DFT results

When Sc2CoPt3Ag2 (Fmmm) is calculated with r2SCAN meta-GGA, the magnetic moment per atom is 0.1 Bohr magnetons per atom.